{"formula": "WO₂F", "sg": "P4/mmm, tetragonal", "xc": "r2SCAN+rVV10", "mean atomic volume [Å³/atom]": 14.3}
{"formula": "TiGeO₄", "sg": "Pmmm, orthorhombic", "case": "temperature: 300, grain: 20", "xc": "r2SCAN", "r2SCAN Boltzmann-transport lattice thermal conductivity κ_l along the best-conducting direction at room temperature [W/(m K)]": 18.93, "Tr(κ_L)/3 of the isotopically pure material at room temperature (BTE, r2SCAN functional) [W/(m K)]": 11.81, "r2SCAN BTE 4ph share of heat-carrying phonon scattering at room temperature [%]": 13, "thermal-conductivity-weighted median phonon mean free path at room temperature from r2SCAN BTE calculations [nm]": 12.7}